First-principles data

* triclinic KAuH2Cl8 in #2: r2SCAN+rVV10 in-plane electron effective mass 10 mₑ, me* (DOS) 11 mₑ, effective density of states at the conduction band edge at 300 K 8.8e+20 per cm³, energy offset of the second conduction band from the first 1.12 eV, hole mass 5.2 mₑ, hole effective mass parallel to the layers 4.4 mₑ
* Ru2GaGe in P4/mmm: DFT (r2SCAN) mean Bader effective charge QB of Ru -0.49 e, mean Bader effective charge QB of Ga 0.62 e, mean Bader effective charge QB of Ge 0.35 e
* wurtzite-stannite Cu2MnGeS4: DFT (r2SCAN) shortest Ge–S distance 2.24 angstrom, shortest Cu–S distance 2.28 angstrom, shortest Mn–S distance 2.40 angstrom
* tetragonal La2Rh3IrSi4 in #115: DFT (r2SCAN) volume per atom 17.6 Å3/atom
* Mo2CrB2 in Immm: DFT (r2SCAN) ωp 4.59 eV, Fermi-surface rms average of vF 3.85 ×10⁵ m/s, product of electrical resistivity ρ and carrier mean free path λ 9.80 ×10⁻¹⁶ Ω m², lowest Drude plasma frequency 4.17 eV, highest plasma frequency ωp in any direction 5.02 eV, best-axis ρλ 8.17 ×10⁻¹⁶ Ω m²
* monoclinic CaAu8In2 in #12: DFT (r2SCAN) shortest Au–In distance 2.86 angstrom, shortest Ca–Au distance 2.97 angstrom
* trigonal RbTlMgCl6 in #149: r2SCAN+rVV10 shifted to the HSE06 gap no(589 nm) 1.80, RI at 589 nm (along c) 1.75
* rhombohedral FrBi(SeO4)2 in #148: DFT (r2SCAN) Vzz(Se) -6.14 ×10²¹ V/m², Se quadrupolar asymmetry parameter ηQ 0.00